Pb$_2$MgSe$_2$Te (P-3m1) (+2.4% [0001] uniaxial strain, lateral dimensions fixed) was studied in DFT-PBEsol, where its hole mass (harmonic mean over directions) equals 0.232 m_e, its energy relative to the unstrained cell equals 3.856 meV/atom and its uniaxial stress, positive in tension equals 1.898 GPa.
Within DFT-PBE, the magnesium zinc oxide MgZnO$_2$ (Cm) (uniaxial strain ε = +1.2% along [010]) is found to have a hole mass (harmonic mean over directions) of 0.826 m_e.
Within WC, the magnesium zinc oxide Mg$_6$ZnO$_7$ (R-3m) is found to have a hole mass (harmonic mean over directions) of 1.721 m_e.
B$_4$N$_3$P (Cm) (under biaxial strain of +1.5% in the (001) plane) was studied in DFT-PBE, where its hole mass (harmonic mean over directions) equals 0.381 m_e, its energy relative to the unstrained cell equals 6.477 meV/atom and its mean in-plane stress, positive in tension equals 9.102 GPa.